First-principles data

Hf3O3N2 in Cmcm, Er incorporated on the Hf sublattice (ErHf), site 4c at 0 0.19 0.25; r2SCAN with HSE06 band edges (remark: further charges may be stable); number of unpaired electrons outside 4f shells in charge state 0: 1; number of unpaired electrons outside 4f shells in charge state -1: 0.00
monoclinic WO3 in P21/c, Gd on W's site, site 4e at 0.03 0.03 0.28; r2SCAN with HSE06 band edges; number of unpaired electrons outside 4f shells in charge state +1: 0.00; number of unpaired electrons outside 4f shells in charge state 0: 1; number of unpaired electrons outside 4f shells in charge state -1: 0.00; number of unpaired electrons outside 4f shells in charge state -3: 0.00
Cu1 P3 Si2 in No. 9, Tb atom occupying a Cu lattice site; r2SCAN with HSE06 band edges (remark: further charges may be stable); number of unpaired electrons outside 4f shells in charge state +2: 0.00; number of unpaired electrons outside 4f shells in charge state +1: 1
CaMgSe2 in R-3m, Pr incorporated on the Ca sublattice (PrCa); r2SCAN with HSE06 band edges (remark: further charges may be stable); number of unpaired electrons outside 4f shells in charge state +1: 0.00; number of unpaired electrons outside 4f shells in charge state 0: 1
Sr6SnO8 in Fm-3m, Dy on Sr's site; r2SCAN with HSE06 band edges (remark: further charges may be stable); number of unpaired electrons outside 4f shells in charge state +1: 0.00; number of unpaired electrons outside 4f shells in charge state 0: 1
Ca3Al3NbSi2O14 in P321, Pr on Ca's site; r2SCAN with HSE06 band edges (remark: further charges may be stable); number of unpaired electrons outside 4f shells in charge state +1: 0.00; number of unpaired electrons outside 4f shells in charge state 0: 1
Rb2Zn2AsP in P-6m2, Gd incorporated on the Zn sublattice (GdZn), site 1c at 1/3 2/3 0; r2SCAN+rVV10 with HSE06 band edges (remark: further charges may be stable); number of unpaired electrons outside 4f shells in charge state +1: 0.00; number of unpaired electrons outside 4f shells in charge state 0: 1
Dy2ZnS4 in Pnma, Dy self-interstitial (Dy_i); r2SCAN with HSE06 band edges (remark: further charges may be stable); number of unpaired electrons outside 4f shells in charge state +3: 0.00; number of unpaired electrons outside 4f shells in charge state +2: 1; number of unpaired electrons outside 4f shells in charge state +1: 0.00
SrMg2Sb2 in P-3m1, Pr incorporated on the Sr sublattice (PrSr); r2SCAN+rVV10 with HSE06 band edges; number of unpaired electrons outside 4f shells in charge state +1: 0.00; number of unpaired electrons outside 4f shells in charge state 0: 1
tetragonal Mg2TiO4, Sm atom occupying a Mg lattice site, Wyck. 4c, x/a = 0.25, y/b = 0.25, z/c = 0.38; r2SCAN with HSE06 band edges (remark: further charges may be stable); number of unpaired electrons outside 4f shells in charge state +1: 0.00; number of unpaired electrons outside 4f shells in charge state 0: 1
CaMg2Bi2 in P-3m1, Pm incorporated on the Ca sublattice (PmCa); r2SCAN+rVV10 with HSE06 band edges (remark: further charges may be stable); number of unpaired electrons outside 4f shells in charge state +1: 0.00; number of unpaired electrons outside 4f shells in charge state 0: 1
Mg2HfO4 in C2/m, Dy on Mg's site; r2SCAN with HSE06 band edges (remark: further charges may be stable); number of unpaired electrons outside 4f shells in charge state +1: 0.00; number of unpaired electrons outside 4f shells in charge state 0: 1
CaAl2O4 (calcium monoaluminate) in P21/m, Gd incorporated on the Ca sublattice (GdCa); r2SCAN with HSE06 band edges; number of unpaired electrons outside 4f shells in charge state +1: 0.00; number of unpaired electrons outside 4f shells in charge state 0: 1; number of unpaired electrons outside 4f shells in charge state -1: 2; number of unpaired electrons outside 4f shells in charge state -2: 1
tetragonal erbium(III) phosphate, Mn incorporated on the Er sublattice (MnEr); r2SCAN with HSE06 band edges; number of unpaired electrons outside 4f shells in charge state +1: 3; number of unpaired electrons outside 4f shells in charge state 0: 4; number of unpaired electrons outside 4f shells in charge state -1: 5; number of unpaired electrons outside 4f shells in charge state -3: 5; number of unpaired electrons outside 4f shells in charge state -4: 4
CsHoCdTe3 in Cmcm, Cd-on-Ho antisite defect (CdHo); r2SCAN+rVV10 with HSE06 band edges (remark: further charges may be stable); number of unpaired electrons outside 4f shells in charge state 0: 1; number of unpaired electrons outside 4f shells in charge state -1: 0.00
Tm2Ti2O7 in Fd-3m, Mg on Tm's site; r2SCAN with HSE06 band edges; number of unpaired electrons outside 4f shells in charge state +2: 1; number of unpaired electrons outside 4f shells in charge state +1: 0.00; number of unpaired electrons outside 4f shells in charge state -1: 0.00
NaPrTe2 in Fd-3m, vanadium incorporated on the Pr sublattice; r2SCAN+rVV10 with HSE06 band edges; number of unpaired electrons outside 4f shells in charge state +1: 1; number of unpaired electrons outside 4f shells in charge state 0: 2; number of unpaired electrons outside 4f shells in charge state -1: 3
LaTmO3 in Pnma, Mg incorporated on the Tm sublattice (MgTm); r2SCAN with HSE06 band edges; number of unpaired electrons outside 4f shells in charge state +1: 0.00; number of unpaired electrons outside 4f shells in charge state 0: 1; number of unpaired electrons outside 4f shells in charge state -1: 0.00
Nb2Mg3O8 in Cmce, #64, Sm at the Mg position, at (0.25, 0.13, 0.25) on a 8e lattice site; r2SCAN with HSE06 band edges (remark: further charges may be stable); number of unpaired electrons outside 4f shells in charge state +1: 0.00; number of unpaired electrons outside 4f shells in charge state 0: 1
ordered Mg0.2Zn0.8S in P3m1, Gd incorporated on the Zn sublattice (GdZn), site 1b at 1/3 2/3 0.1; r2SCAN with HSE06 band edges (remark: further charges may be stable); number of unpaired electrons outside 4f shells in charge state +1: 0.00; number of unpaired electrons outside 4f shells in charge state 0: 1
HfO2 in Pca21, Er on Hf's site; r2SCAN with HSE06 band edges; number of unpaired electrons outside 4f shells in charge state +1: 0.00; number of unpaired electrons outside 4f shells in charge state 0: 1; number of unpaired electrons outside 4f shells in charge state -1: 0.00
TiSnO3 in P21/m, Nd on Sn's site; r2SCAN+rVV10 with HSE06 band edges (remark: further charges may be stable); number of unpaired electrons outside 4f shells in charge state +1: 0.00; number of unpaired electrons outside 4f shells in charge state 0: 1
tetragonal rutile tin(IV) oxide, Gd incorporated on the Sn sublattice (GdSn); r2SCAN with HSE06 band edges (remark: further charges may be stable); number of unpaired electrons outside 4f shells in charge state 0: 1; number of unpaired electrons outside 4f shells in charge state -1: 0.00
Sm(IO3)3 in P21/c, Mg on Sm's site; r2SCAN with HSE06 band edges (remark: further charges may be stable); number of unpaired electrons outside 4f shells in charge state +3: 0.00; number of unpaired electrons outside 4f shells in charge state 0: 1; number of unpaired electrons outside 4f shells in charge state -1: 0.00